Computed values

non-crystalline SiO$_2$ with 4.1 F atoms per square nanometre, etch step (*O)SiF3 + Cl(g) → *O• + SiClF3(g) (Cl• breaking the last Si-O back bond, from the Si side; once the site has reacted with 2 HF), Si site with initial d(Si–F) = 1.56, 1.57, 1.57 Å and d(Si–O) = 1.60 Å, 1.45 nm² supercell by transition-state theory on HSE06-D3(BJ)//r²SCAN+rVV10 with a CCSD(T) cluster correction (remark: this method missed its lab check on barriers; one patch of a glass that a learned potential made; one site of one small amorphous model; semilocal DFT tends to lower or remove radicals' barriers; the products lie above the transition state; the surface is metastable, as it has a lower form; without the halogen atom's spin-orbit coupling) → log10 r (r in s⁻¹ per free site) from the gas phase at 1 Torr, 25 °C -25.3, log10 r (r in s⁻¹ per free site) from the gas phase at 1 Torr, 250 °C -12.7, log10 r (r in s⁻¹ per free site) from the gas phase at 1 Torr, 600 °C -6.0